Calculated properties

[r2SCAN meta-GGA] HfTi2N3 (Immm): calculated density = 8.51 g cm⁻³, decomposition energy (negative if stable) = 32 meV per atom, cohesive energy (E_coh) = 6.92 eV per atom, density of states at the Fermi energy = 0.40 per eV per atom
[r2SCAN meta-GGA] Na2BiSbSe4 (P2_1/m, No. 11): calculated density = 5.42 g cm⁻³, decomposition energy (negative if stable) = 18 meV per atom, cohesive energy (E_coh) = 2.93 eV per atom